Simulation summary

Pt<sub>3</sub>In<sub>7</sub> in Im-3m, no. 229, Mg<sub>In</sub> (4-fold site), substitution level 1/28 by PET-OMat-S (machine-learned potential) => ΔE<sub>sub</sub> -0.5 eV
Ti<sub>8</sub>CN<sub>3</sub> in Cmmm, no. 65, O<sub>N</sub> (site 2 of 2), substitution level 1/6 by MACE-MPA-0 (machine-learned potential) => ΔE<sub>sub</sub> -1.6 eV
Ti2HfCN2 in I4/mmm, V substituting for Ti, 1 in 10 by DFT (r2SCAN) (remark: doubtful: it includes the strain energy of another functional's geometry) => ΔE<sub>sub</sub> 1.3 eV
delta-TiH2 in Fm-3m, Hf substituting for Ti, 1 in 16 by revTPSS (remark: doubtful: it includes the strain energy of another functional's geometry) => ΔE<sub>sub</sub> 0.1 eV
Ta in Im-3m, Sn substituting for Ta, 1 in 32 by r²SCAN+rVV10 (remark: doubtful: it includes the strain energy of another functional's geometry) => ΔE<sub>sub</sub> -0.2 eV
SnO<sub>2</sub> in Cmmm, no. 65, Sb<sub>Sn</sub> (site 2 of 2), +1% (110) epitaxial strain, dopant fraction 1/8 by DFT-PBEsol => ΔE<sub>sub</sub> 1.3 eV
Si<sub>7</sub>C in R3, no. 146, Al<sub>C</sub>, substitution level 1/4 by PET-OMat-S (machine-learned potential) => ΔE<sub>sub</sub> -0.5 eV
AlN, Ge<sub>Al</sub> in a sheet, substitution level 1/16 by DFT (LDA) => ΔE<sub>sub</sub> 3.4 eV
WMo3S8 in Pmm2, Ta substituting for Mo (site 3 of 3), 1 in 6 by PBE+D3(BJ) => ΔE<sub>sub</sub> -0.5 eV
VSiC<sub>2</sub> in P3m1, no. 156, Ga<sub>Si</sub> (site 2 of 2), substitution level 1/8 by r²SCAN+SOC (remark: doubtful: it includes the strain energy of another functional's geometry) => ΔE<sub>sub</sub> 1.4 eV
D022 TaAl<sub>3</sub>, Ti<sub>Ta</sub>, substitution level 1/9 by DFT-PBEsol => ΔE<sub>sub</sub> -0.4 eV
Al<sub>6</sub>C<sub>3</sub>N<sub>2</sub> in R-3m, no. 166, S<sub>N</sub>, substitution level 1/6 by SevenNet-l3i5 (machine-learned potential) => ΔE<sub>sub</sub> 0.8 eV